Simulation summary

Task: estimate the TASK result for an O vacancy decorated with NH near the interface of amorphous HfO$_2$ on amorphous InGaZn$_4$O$_7$ (within non-crystalline HfO$_2$, 0.2 Å from interface no. 1) (remark: one site in one model; one charge is only metastable; the glass itself may hold the carrier; the passivant doesn't stay bonded at the defect; includes a wider rearrangement of the stack; the same calculation in HSE06 missed its lab check).
Answer: (+4/+3) charge transition level above the a-InGaZn$_4$O$_7$ VBM -0.12 eV